Simulation summary

S_Br (site 1 of 2) in CsYIn2Br6 (No. 146) (1 in 18) was studied in DFT (PBEsol), where its net spin moment of the cell equals 1 μB and its largest spin moment on one atom equals 0.214 μB.

The (11-20) surface of CsCdBiBr6 (P312) (3.6 Å film) was studied in r2SCAN meta-GGA, where its electron affinity equals 3.76 eV.

Within HSE06 hybrid DFT, neutral V_Ba in BaSr2Ca4 (No. 156) (28-atom cell, from the pure elements) (remark: doubtful: it includes the strain energy of another functional's geometry) is found to have a defect formation energy of 0.78 eV.

Within DFT (PBEsol), a slab cut parallel to the (010) plane of Cs2Se (dicesium selenide) (about 10 Å thick) is found to have an ionization potential of 2.68 eV.

Within HSE06 hybrid DFT, Nb substituting for Si in alpha-cristobalite SiO2 (P41212) (6.25% Nb) is found to have a lattice constant a of 5.148 Å, a lattice constant c of 7.085 Å, a mean distance from the doped site to its 4 nearest neighbours of 1.910 Å and a change in volume per atom of 3.472 %.

Neutral V_I (5-fold site) in vacancy-ordered double perovskite rubidium hexaiodotellurate(IV) (No. 128) (36-atom cell, from the pure elements) was studied in r2SCAN meta-GGA, where its defect formation energy equals 1.29 eV.

Cu_Zn in TiNbZn4 (No. 216) (1 in 16) was studied in r2SCAN meta-GGA (remark: doubtful: the cells may be in different spin or electronic states, so their differences needn't come from the stated change), where its lattice constant a equals 7.065 Å, its mean distance from the doped site to its 6 nearest neighbours equals 2.480 Å and its change in volume per atom equals 0.081 %.

InAl5SbAs5 (Pm) was studied in r2SCAN meta-GGA, where its volume equals 24.8 Å³ per atom.

Within r2SCAN meta-GGA, the CaPtAl4 (110) surface (No. 63) (4.0 Å film) is found to have a surface energy of 1.30 J/m².

Within r2SCAN+D3(BJ), the La3ZnN (11-20) surface (No. 167) (3.5 Å film) (remark: doubtful: it includes the strain energy of another functional's geometry) is found to have a surface energy of 1.10 J/m².

Within DFT (PBEsol), PdAg2GaF6 (No. 2) is found to have a bulk modulus of 65 GPa.

TaRh (No. 51) was studied in DFT (PBEsol), where its density of states within about 0.4 eV of the Fermi level equals 0.816 states/eV per atom.